DFT results

According to HSE06, non-crystalline 71SiO2-18.1Al2O3-11La2O3 (mol%) (remark: a learned potential made the glass) has a calculated band gap including tail states of 5.90 eV. According to HSE06, amorphous Si oxynitride with 15% N (remark: a learned potential made the glass) has a calculated band gap including tail states of 5.16 eV. At the r2SCAN level, non-crystalline 88.9SiO2·11.1Al2O3 (remark: a learned potential made the glass) shows a calculated band gap including tail states of 4.98 eV. According to r2SCAN, non-crystalline 70SiO2-30SrO (mol%) (remark: a learned potential made the glass) has a calculated band gap including tail states of 4.05 eV. At the HSE06 level, non-crystalline 78.8SiO2-17Al2O3-4.2La2O3 (mol%) (remark: a learned potential made the glass) shows a calculated band gap including tail states of 6.02 eV. According to HSE06, amorphous Si74Y26 oxynitride with 21% N (remark: a learned potential made the glass) has a calculated band gap including tail states of 4.73 eV. According to HSE06, non-crystalline Si0.44Y0.28Mg0.2Ti0.08O1.27N0.26 (remark: a learned potential made the glass) has a calculated band gap including tail states of 3.96 eV. At the HSE06 level, non-crystalline 90.1SiO2·9.9Al2O3 (remark: a learned potential made the glass) shows a calculated band gap including tail states of 6.32 eV. At the HSE06 level, non-crystalline Si0.95La0.05O1.436N0.359 (remark: a learned potential made the glass) shows a calculated band gap including tail states of 4.66 eV. At the r2SCAN level, non-crystalline 90.1SiO2·9.9Y2O3 (remark: a learned potential made the glass) shows a calculated band gap including tail states of 4.84 eV. According to HSE06, amorphous Si₀.₉₄Ti₀.₀₆OxNy (N/(N+O) = 0.09) (remark: a learned potential made the glass) has a calculated band gap including tail states of 4.17 eV. According to HSE06, non-crystalline 35.1Al2O3-54.1SiO2-10.8SrO (mol%) (remark: a learned potential made the glass) has a calculated band gap including tail states of 5.55 eV. According to HSE06, non-crystalline SiO1.66N0.226 (remark: a learned potential made the glass) has a calculated band gap including tail states of 5.59 eV. According to HSE06, non-crystalline 66SiO2-27.7MgO-6.4La2O3 (mol%) (remark: a learned potential made the glass) has a calculated band gap including tail states of 5.71 eV. At the HSE06 level, amorphous La54Al26Si11Ti9 oxide (remark: a learned potential made the glass) shows a calculated band gap including tail states of 5.20 eV. According to HSE06, amorphous Al₀.₅Si₀.₃₈La₀.₁₂OxNy (N/(N+O) = 0.12) (remark: a learned potential made the glass) has a calculated band gap including tail states of 4.55 eV.